Computed values

- monoclinic GeSi2O6 [C2], +0.8% uniaxial strain along [100]: GGA-PBEsol elastic strain energy 0.127 meV per atom, uniaxial stress (+ tensile, − compressive) 0.461 GPa